Computed values

According to PET-OMat-S (machine-learned potential), Sr2H3Br [P-3m1, no. 164] (using the Ba2H3Br cell parameters) (remark: without LO-TO splitting) has a highest Γ-point phonon frequency of 782 cm-1. According to PBEsol, ScPt2Ga [I4/mmm] (remark: without LO-TO splitting) has a highest Γ-point phonon frequency of 276 cm-1. At the PET-OMAD-S (machine-learned potential) level, Ta2ZrTiN4 [P3m1, no. 156] (remark: without LO-TO splitting) shows a highest Γ-point phonon frequency of 680 cm-1. According to PBEsol, Tl2PdHgCl6 [C2/m, no. 12] ([001], [010] shear strain component = +3%) (remark: without LO-TO splitting) has a highest Γ-point phonon frequency of 352 cm-1. According to PET-OMat-S (machine-learned potential), BaSrCuAg [F-43m, no. 216] (remark: without LO-TO splitting) has a highest Γ-point phonon frequency of 103 cm-1. At the r²SCAN level, V5Al [Cmmm] (remark: without LO-TO splitting) shows a highest Γ-point phonon frequency of 394 cm-1. At the EAM (force field) level, MoNi2 [Immm, no. 71] (using the MoPt2 cell parameters) (remark: without LO-TO splitting) shows a highest Γ-point phonon frequency of 147 cm-1. According to r²SCAN, In3Al3NP5 [P3m1] (+1% uniaxial strain along [1-100]) (remark: without LO-TO splitting) has a highest Γ-point phonon frequency of 523 cm-1.